With HSE06, we obtain for Ag₃Na₂F₄Br (Cm) a calculated Eg of 2.48 eV.
Calculations on In₂CdGeSb₂As₂ (Fmm2) with HSE06 yield a calculated Eg of 0.20 eV.
With HSE06, we obtain for MnPtF6 (R-3) (+3% uniaxial strain along [11-20]) a calculated Eg of 3.75 eV.
Calculations on Rb2PbZnF6 (Fm-3m) (at 7.5 GPa) with HSE06 yield a calculated Eg of 5.42 eV.